Computed values

Sr$_4$Al$_5$Sn (Amm2, #38), at the lattice parameters of Sr$_4$Al$_5$Ga; DFT-HSE06; density of states within about 0.2 eV of the Fermi level: 0.323 states/eV per atom
PdCu2Si (I-4m2); WC (remark: doubtful: it includes the strain energy of another functional's geometry); energy relative to the I4/mmm structure: -1.47 meV/atom
NbSn$_2$S$_4$Se$_2$ (P3m1, #156), at the lattice parameters of NbMo$_2$S$_4$Se$_2$; DFT (LDA); density of states within about 0.2 eV of the Fermi level: 0.502 states/eV per atom
Cu$_2$HfSSe$_2$ (C2/m, #12), +2.4% uniaxial strain parallel to [010]; DFT-r2SCAN; energy relative to the unstrained cell: 3.335 meV/atom; uniaxial stress, positive in tension: 2.283 GPa
SrMoNO2 (P4/mmm); PET-OMAD-S (machine-learned potential); elastic constant C44: 96.25 GPa; Poisson's ratio (Hill average): 0.268; longitudinal speed of sound in a polycrystal: 7.528 km/s; transverse speed of sound in a polycrystal: 4.240 km/s; elastic Debye temperature: 608.2 K
Au$_3$VO$_4$ (I$\bar{4}$2m, #121); MACE-MPA-0 (machine-learned potential); lowest optical phonon at the zone centre (negative if imaginary): -120.5 cm⁻¹
LaCsSe$_2$ (R$\bar{3}$m, #166); PET-OMat-S (machine-learned potential) (remark: without LO-TO splitting); top optical phonon: 156 cm-1
SnPtO$_4$ (Cmmm, #65), under biaxial strain of +1.5% in the (100) plane; mBEEF; volume: 11.8 Å³/atom
SrB$_2$PbO$_6$ (R$\bar{3}$, #148); r2SCAN+D3(BJ) (remark: doubtful: it includes the strain energy of another functional's geometry); energy of formation: -2.41 eV/atom
MgBeZn2Se4 (I-42m); DFT-PBEsol; mean electron mass: 0.15 m_e
Na$_3$Cu$_3$P$_2$Se$_2$S$_6$ (P1, #1); HLE16; theoretical band gap: 2.19 eV
Ba$_2$BiTaO$_6$ (R$\bar{3}$, #148), [1$\bar{1}$00], [0001] shear strain component = +2.4%; DFT-r2SCAN; energy relative to the unstrained cell: 0.765 meV/atom; shear stress: 0.989 GPa
Ni$_2$NbGe$_2$ (I4/mmm, #139); PET-OMat-S (machine-learned potential); bulk modulus: 170 GPa
ordered Cd$_{0.5}$Zn$_{0.5}$S (P$\bar{4}$m2, #115), under biaxial strain of +1.6% in the (110) plane; DFT-PBEsol (remark: without LO-TO splitting); top optical phonon: 312 cm-1
Nb3Cu (Pm-3n); DFT-HSE06; bulk modulus: 178 GPa
RuAl$_2$B$_2$ (P4/mbm, #127); DFT-PBEsol (remark: without LO-TO splitting); top optical phonon: 841 cm-1